Simulation summary

We ran PET-OMAD-S (machine-learned potential) on PdCu2Sn4 (space group C2/m) and found that its lowest optical phonon at the zone centre (negative if imaginary) is 63.31 cm⁻¹.